{"compound": "Sr2ZrGeO6", "space_group": "I4/m", "method": "DFT-r2SCAN", "net magnetic moment μ [μB per atom]": 0.0}
{"compound": "ordered K0.5Li1.5O", "space_group": "I4/mmm", "method": "DFT-PBE", "volume [Å^3/atom]": 12}
{"compound": "ScCuGe", "space_group": "P-62m", "method": "r2SCAN+rVV10", "crystal density [g cm⁻³]": 6.29, "energy relative to the most stable decomposition products [meV per atom]": -63, "E_coh per atom [eV atom⁻¹]": 4.86, "density of states at the Fermi level [per eV per atom]": 0.15}
{"compound": "LiScS2", "space_group": "R-3m", "method": "r2SCAN+rVV10", "crystal density [g cm⁻³]": 2.72, "energy relative to the most stable decomposition products [meV per atom]": -90, "E_coh per atom [eV atom⁻¹]": 5.04}
{"compound": "BaRh2Ga2", "space_group": "I4/mmm", "method": "r2SCAN+rVV10", "calculated band gap [eV]": 0.0}
{"compound": "RbInI2", "space_group": "P4/mmm", "method": "r2SCAN+rVV10", "crystal density [g cm⁻³]": 4.86, "energy relative to the most stable decomposition products [meV per atom]": 40, "E_coh per atom [eV atom⁻¹]": 2.67}
{"compound": "AcTe2F", "space_group": "Amm2", "method": "r2SCAN+rVV10", "heat of formation [eV atom⁻¹]": -2.3}
{"compound": "Cs2RbYCl6", "space_group": "Fm-3m", "method": "DFT-HSE06", "calculated minimum direct band gap [eV]": 6.42}
{"compound": "Hf6RuPb2", "space_group": "P-62m", "method": "anisotropic Eliashberg theory in PBEsol", "anisotropic Eliashberg Tc [K]": 2.8}
{"compound": "K2NiS2", "space_group": "Cmc21", "method": "r2SCAN+rVV10", "crystal density [g cm⁻³]": 2.93, "energy relative to the most stable decomposition products [meV per atom]": 26, "E_coh per atom [eV atom⁻¹]": 3.60}
{"compound": "Cs2LiBiBr6", "space_group": "P-3m1", "method": "r2SCAN+rVV10", "volume [Å^3/atom]": 34}
{"compound": "Sr2GaSbO6", "space_group": "Fm-3m", "method": "DFT-HSE06", "volume [Å^3/atom]": 12}
{"compound": "LaAgPb", "space_group": "P63mc", "method": "DFT-r2SCAN", "crystal density [g cm⁻³]": 9.10, "energy relative to the most stable decomposition products [meV per atom]": -63, "E_coh per atom [eV atom⁻¹]": 3.82, "density of states at the Fermi level [per eV per atom]": 0.07}
{"compound": "NaTaWB6", "space_group": "R-3m", "method": "DFT-r2SCAN", "volume [Å^3/atom]": 9}
{"compound": "CaHgIn2", "space_group": "Cmcm", "method": "DFT-r2SCAN", "volume [Å^3/atom]": 26}
{"compound": "Hf3TiSn2B4", "space_group": "P3m1", "method": "DFT-r2SCAN", "ρ(300 K) for 8 nm × 8 nm wire from r2SCAN [micro-ohm cm]": 21.7}
{"compound": "Ra5Ac", "space_group": "Cmmm", "method": "DFT-r2SCAN", "volume [Å^3/atom]": 66}
{"compound": "Ra2LaI2Br5", "space_group": "P21/m", "method": "r2SCAN+rVV10", "net magnetic moment μ [μB per atom]": 0.0}
{"compound": "WTcRuGa", "space_group": "F-43m", "method": "phonons alone in PBEsol, at 300 K", "electronic mean free path ℓ at room temperature [nm]": 12.5}
{"compound": "Ba2GaTaO6", "space_group": "Fm-3m", "method": "DFT-r2SCAN", "heat of formation [eV atom⁻¹]": -3.0}
{"compound": "NiBi2Se", "space_group": "R-3m", "method": "a learned potential, Reuss's bound at 300 K, on a structure that the potential relaxed and DFT didn't", "MLIP-predicted bulk modulus (Reuss average) at room temperature [GPa]": 54}
{"compound": "WRe2B", "space_group": "Cmcm", "method": "isotropic Eliashberg theory in PBEsol", "superconducting critical temperature Tc from the isotropic Eliashberg equations [K]": 0.9}
{"compound": "Tl2InI3", "space_group": "Cmmm", "method": "r2SCAN+rVV10", "volume [Å^3/atom]": 39}
{"compound": "BeCH4I2", "space_group": "Ama2", "system": "element: Be", "method": "the Bethe-Salpeter equation for an X-ray absorption spectrum (on r2SCAN's bands)", "BSE absorption cross-section at the first Be K-edge peak [Mb]": 26.4}
{"compound": "(H3O)LiSO4", "space_group": "R3", "method": "DFT-PBEsol", "largest e33 over all crystal orientations [C m⁻²]": 0.19, "largest d33 over all crystal orientations [pC/N]": 6.9, "g33,max [mV m/N]": 201.9, "largest shear component of the piezoelectric tensor dij [pC/N]": 18.6, "hydrostatic piezoelectric charge coefficient [pC/N]": 5.6, "maximum electromechanical coupling coefficient k_t² [%]": 4.0}
{"compound": "LiTaS3", "space_group": "R3c", "method": "DFT-r2SCAN", "electron band mass [m₀]": 0.60}
{"compound": "chalcopyrite CuAlTe2", "method": "the Wannier-Mott model (on r2SCAN's masses and permittivity)", "Wannier-Mott exciton radius [Å]": 44.9, "exciton binding energy in the hydrogenic Wannier model [eV]": 0.019}
{"compound": "Sr2ZnP2", "space_group": "P-6m2", "method": "DFT-PBE", "volume [Å^3/atom]": 26}
{"compound": "RbSnI3", "space_group": "R3c", "method": "an independent-particle absorption spectrum (r2SCAN+rVV10, shifted to HSE06's gap)", "maximum theoretical power conversion efficiency (PCE) of a solar absorber layer 100 nm thick [%]": 22.8, "optical anisotropy Δn (589 nm)": 0.052, "refractive index at 589 nm": 3.03, "calculated absorption onset relative to the band gap [eV]": 0.05}
{"compound": "Ni7CuP16", "space_group": "P-1", "method": "r2SCAN, quasi-harmonic to first order", "mean linear thermal expansion coefficient at room temperature from r2SCAN [ppm/K]": 4.3, "r2SCAN average linear TEC in the range 300–1000 K [ppm/K]": 5.3, "r2SCAN Grüneisen parameter γ at room temperature": 0.53, "r2SCAN thermal pressure coefficient at room temperature [MPa/K]": 1.24}
{"compound": "Cs2(NO2)Cl", "space_group": "Amm2", "method": "HSE06+D3", "heat of formation [eV atom⁻¹]": -1.4}
{"compound": "InTaOBr4", "space_group": "C2", "method": "r2SCAN+rVV10", "crystal density [g cm⁻³]": 5.64, "energy relative to the most stable decomposition products [meV per atom]": 19, "E_coh per atom [eV atom⁻¹]": 4.23}